| Compound | System | Functional | Remark | Lower limit of log10 of the uptake-rate ratio Cu(111)/SiOCH at 350 °C | Upper limit of log10 of the uptake rate on Cu(111) over that on SiOCH at 350 °C |
|---|---|---|---|---|---|
| bare Cu(111) vs. methylated amorphous SiO₂ standing in for SiOCH, σ(Si-CH₃) = 2.8 nm⁻², σ(OH) = 1.4 nm⁻² | initial uptake of bis(ethylcyclopentadienyl)ruthenium after the inhibitor acetic acid (100 Pa; a full layer wherever it stays), gas-phase precursor at a pressure of 10 Pa | transition-state theory on rev-vdW-DF2//r2SCAN+rVV10 (no better than guessing on published processes) | this method missed its lab check on sticking probabilities; first steps on ideal surfaces, not a film's selectivity; one patch of a glass that a learned potential made; the limits are for a further step that takes 1 s or no time; the slab may have a lower form; this approach missed its lab check on selectivity; uptake on Cu(111) is rough | 13.6 | 15.1 |